First-principles data

CuO2 (Fd-3m), +1% biaxial strain in the (001) plane; GGA-PBEsol; density of states within about 0.4 eV of the Fermi level: 1.108 states/eV per atom; largest spin moment on one atom: 0.000 μB
V3Ti5Si8 (Cmmm), +3% uniaxial strain along [001], other dimensions held; DFT-LDA; density of states within about 0.4 eV of the Fermi level: 0.768 states/eV per atom
AlMn7Sc4 (P-3m1); GGA-PBEsol; density of states within about 0.4 eV of the Fermi level: 1.118 states/eV per atom
Ag2Mg (Fd-3m); PBE+D3(BJ) (remark: doubtful: the k-mesh, or the interpolation on it, may be too coarse); density of states within about 0.4 eV of the Fermi level: 0.407 states/eV per atom
Ti3VSi8 (Amm2); rSCAN; density of states within about 0.4 eV of the Fermi level: 0.349 states/eV per atom
Fe3CrCo2O8 (R-3m), +1.5% biaxial strain in the (0001) plane, other dimensions held; GGA-PBE; density of states within about 0.4 eV of the Fermi level: 0.744 states/eV per atom; spin polarisation near the Fermi level: -8.57 %; largest spin moment on one atom: 3.574 μB; energy relative to the unstrained cell: 4.616 meV/atom; mean in-plane stress, positive in tension: 5.024 GPa
MnPt2Pd9 (P-3m1); GGA-PBEsol (remark: doubtful); density of states within about 0.4 eV of the Fermi level: 1.250 states/eV per atom; spin polarisation near the Fermi level: 0.62 %
Nb2P5 (Pnma); GGA-PBE; density of states within about 0.4 eV of the Fermi level: 0.361 states/eV per atom
NbBiTe4 (P2_1/m); vdW-DF-C09; density of states within about 0.4 eV of the Fermi level: 0.667 states/eV per atom
Ti4MgO8 (R-3m), +1.5% biaxial strain in the (0001) plane, other dimensions held; GGA-PBEsol; density of states within about 0.4 eV of the Fermi level: 0.334 states/eV per atom; energy relative to the unstrained cell: 5.587 meV/atom; mean in-plane stress, positive in tension: 5.373 GPa
ordered Sn0.25Si1.25Ge0.5C (Cm), +2.25% biaxial strain in the (010) plane, other dimensions held; GGA-PBEsol; density of states within about 0.4 eV of the Fermi level: 0.152 states/eV per atom; energy relative to the unstrained cell: 14.56 meV/atom; mean in-plane stress, positive in tension: 7.048 GPa
AlAgPt2Mo12 (P2/m); DFT-LDA; density of states within about 0.4 eV of the Fermi level: 0.847 states/eV per atom
CaMn4O8 (R-3m); GGA-PBE; density of states within about 0.4 eV of the Fermi level: 0.410 states/eV per atom; spin polarisation near the Fermi level: -95.38 %; largest spin moment on one atom: 2.156 μB
VHfO4 (I4_1md); r²SCAN; density of states within about 0.4 eV of the Fermi level: 0.249 states/eV per atom; spin polarisation near the Fermi level: 99.92 %; largest spin moment on one atom: 1.042 μB
ordered PtGe0.25Si0.75 (Pmc2_1), -1% uniaxial strain along [010]; r²SCAN (remark: doubtful: the average over energy may be far from the value at the Fermi level itself, and can even change the other way); density of states within about 0.4 eV of the Fermi level: 0.234 states/eV per atom
Fe9PtNi2 (P4/mmm); r2SCAN+rVV10; density of states within about 0.4 eV of the Fermi level: 0.656 states/eV per atom; spin polarisation near the Fermi level: -60.43 %; largest spin moment on one atom: 2.977 μB